Computed values

| compound | system | method | remark | result |
|---|---|---|---|---|
| O₂ dissociation (O₂* → 2 O*) on Ru(0001) with 1.9 preadsorbed acac ligands per nm² | 1.59 nm² cell, acac: acetylacetonate | RPBE//rev-vdW-DF2 | an adsorbed state may be short-lived; no saddle, as the path falls straight to the products | energy of the proposed path's top above the adsorbed reactant 0.04 eV |
| the reaction SiCl* → Cl* + Si* on Mo(111) | - | r²SCAN+rVV10//rev-vdW-DF2 | the same calculation in rev-vdW-DF2 missed its lab check; no saddle was found on the path | energy of the proposed path's top above the adsorbed reactant 0.00 eV |
| reaction Ir(MeCp)(cod)* → Ir(cyclo[CCH2CH2CHCHCH2CH2CH])(MeCp)* + H* on Ir(111) | cod: 1,5-cyclooctadiene | r²SCAN+rVV10//rev-vdW-DF2 | the same calculation in rev-vdW-DF2 missed its lab check; no saddle was found on the path | energy of the proposed path's top above the adsorbed reactant 0.13 eV; energy of the proposed path's top relative to the gas-phase reactant -1.52 eV |
| surface reaction SiClN(CH₃)₂* → SiN(CH₃)₂* + Cl* on the Si-terminated MnP-type RhSi(011) surface (axes b < a < c) | - | r²SCAN+rVV10//rev-vdW-DF2 | the same calculation in rev-vdW-DF2 missed its lab check; no saddle, as the path falls straight to the products | energy of the proposed path's top above the adsorbed reactant 0.45 eV |
| surface dissociation step Al(C₂H₅)Cl* + * → Al(C₂H₅)* + Cl* on Al/Ni-terminated NiAl(110) | - | optB88-vdW//rev-vdW-DF2 | the same calculation in rev-vdW-DF2 missed its lab check; no saddle was found on the path; the top lies below the separated reactants or products | energy of the proposed path's top above the adsorbed reactant 0.48 eV |
| SiH(a) → H(a) + Si(a) on the NiSi₂(111) surface terminated by Si | - | RPBE//rev-vdW-DF2 | no saddle, and the path may rise further | energy of the proposed path's top above the adsorbed reactant 0.14 eV |
| *Rh(CH₂CHCH₂) → *Rh + *CH₂CHCH₂ on Rh(211) | - | optB88-vdW//rev-vdW-DF2 | the same calculation in rev-vdW-DF2 missed its lab check; no saddle was found on the path | energy of the proposed path's top above the adsorbed reactant 0.00 eV |
| Al(CH₃)ClI(a) → Al(CH₃)I(a) + Cl(a) on the Al-terminated (110) face of Al₃Ta | - | RPBE//rev-vdW-DF2 | no saddle was found on the path; the top lies below the separated reactants or products | energy of the proposed path's top above the adsorbed reactant 0.33 eV; energy of the proposed path's top relative to the gas-phase reactant -0.85 eV |
| TiBr₃(a) → TiBr₂(a) + Br(a) on the Al-terminated (110) face of Al₃Ti | - | optB88-vdW//rev-vdW-DF2 | the same calculation in rev-vdW-DF2 missed its lab check; the program warned about an electronic state; no saddle was found on the path | energy of the proposed path's top above the adsorbed reactant 0.26 eV |
| SiHBr₃_ads → SiBr₃_ads + H_ads on silicon-terminated TiSi₂(111) with the C54 structure | - | rev-vdW-DF2 | this method missed its lab check; no saddle, as the path falls straight to the products; the top lies below the separated reactants or products | energy of the proposed path's top above the adsorbed reactant -0.06 eV; energy of the proposed path's top relative to the gas-phase reactant -0.52 eV |
| formation of Co(acac)* and CH₃C(O)CHC(CH₂)O* from the adsorbed acetylacetonato complex Co(CH₃C(O)CHC(CH₂)O)(acac) on Co(0001) | acac: acetylacetonate | r²SCAN+rVV10//rev-vdW-DF2 | the same calculation in rev-vdW-DF2 missed its lab check; its magnetic state may differ from rev-vdW-DF2's; no saddle, and the path may rise further | energy of the proposed path's top above the adsorbed reactant 0.29 eV |
| SiH₃SiH₂* dissociation to SiH₃* + SiH₂* on CoSi₂(111)-Si | - | optB88-vdW//rev-vdW-DF2 | the same calculation in rev-vdW-DF2 missed its lab check; a bond is so stretched that an adsorbate may be little more than its pieces; no saddle was found on the path | energy of the proposed path's top above the adsorbed reactant 0.01 eV |
| reaction Ru(EtCp)* → Ru* + (EtCp)* on Al-terminated RuAl(100) | - | r²SCAN+rVV10//rev-vdW-DF2 | the same calculation in rev-vdW-DF2 missed its lab check; no saddle, and the path may rise further | energy of the proposed path's top above the adsorbed reactant 1.92 eV |
| surface reaction SiHCl* → SiH* + Cl* on the Si-terminated IrSi(011) surface (axes b < a < c) | - | rev-vdW-DF2 | this method missed its lab check; no saddle, as the path falls straight to the products | energy of the proposed path's top above the adsorbed reactant 0.27 eV |
| the reaction Al(CH3CH(CH2)CH3)F2* → AlF2* + CH3CH(CH2)CH3* on Al/Co-terminated CoAl(110) | - | optB88-vdW//rev-vdW-DF2 | the same calculation in rev-vdW-DF2 missed its lab check; an earlier saddle may be higher; no saddle was found on the path | energy of the proposed path's top above the adsorbed reactant 0.29 eV; energy of the proposed path's top relative to the gas-phase reactant -1.72 eV |
| the reaction AlH2* → AlH* + H* on Al-terminated γ-TiAl(110) | - | rev-vdW-DF2 | this method missed its lab check; no saddle was found on the path | energy of the proposed path's top above the adsorbed reactant 0.02 eV |
| reaction COH* → OH* + C* on Sc/Si-terminated ScSi(010) (axes c < a < b) | - | rev-vdW-DF2 | this method missed its lab check; the program warned about an electronic state; no saddle, as the path falls straight to the products | energy of the proposed path's top above the adsorbed reactant 0.00 eV |
| MoO₂* → MoO* + O* on Si-terminated tetragonal MoSi₂(112) with 16.9 preadsorbed Si atoms/nm² | simulation cell of 1.24 nm² in the surface plane | RPBE//rev-vdW-DF2 | the surface itself rearranges; the layer rearranges into a lower form than its reference; the layer has a lower arrangement that the search missed; the barrier may be far too high, as the path may not begin at the reactant's lowest pose; counts from the reactant's rearranged layer; no saddle was found on the path | energy of the proposed path's top above the adsorbed reactant 1.33 eV; energy of the proposed path's top above the separately adsorbed products 1.59 eV |
| the reaction Ti(C6H6)* → Ti* + C6H6* on Si-terminated TiSi(210) (axes b < c < a) | - | optB88-vdW//rev-vdW-DF2 | the same calculation in rev-vdW-DF2 missed its lab check; no saddle was found on the path | energy of the proposed path's top above the adsorbed reactant 1.64 eV |
| the reaction Al(CH3)2Cl2* → Al(CH3)2Cl* + Cl* on Al/Rh-terminated RhAl(110) | - | RPBE//rev-vdW-DF2 | no saddle was found on the path | energy of the proposed path's top above the adsorbed reactant 0.46 eV |
| the reaction Al(CH3CH(CH2)CH3)3* → Al(CH3CH(CH2)CH3)2* + CH3CH(CH2)CH3* on Al/Ir-terminated IrAl(110) | - | r²SCAN+rVV10//rev-vdW-DF2 | the same calculation in rev-vdW-DF2 missed its lab check; no saddle, as the path falls straight to the products; the top lies below the separated reactants or products | energy of the proposed path's top above the adsorbed reactant -0.01 eV; energy of the proposed path's top relative to the gas-phase reactant -2.10 eV |
| NiF* → Ni* + F* step on the (111) surface of NiSi with mixed Ni/Si termination | - | RPBE//rev-vdW-DF2 | a bond is so stretched that an adsorbate may be little more than its pieces; no saddle was found on the path | energy of the proposed path's top above the adsorbed reactant 0.00 eV |
| surface dissociation step AlH(CH₃)₂Br* + * → AlH(CH₃)₂* + Br* on Al/Sc-terminated Al₃Sc(111) | - | r²SCAN+rVV10//rev-vdW-DF2 | the same calculation in rev-vdW-DF2 missed its lab check; no saddle, as the path falls straight to the products; the top lies below the separated reactants or products | energy of the proposed path's top above the adsorbed reactant -0.05 eV |
| elementary step Al(CH₃)F₂* + * → AlF₂* + CH₃* on W(110) | - | optB88-vdW//rev-vdW-DF2 | the same calculation in rev-vdW-DF2 missed its lab check; no saddle, as the path falls straight to the products | energy of the proposed path's top above the adsorbed reactant 0.07 eV; energy of the proposed path's top relative to the gas-phase reactant -1.82 eV |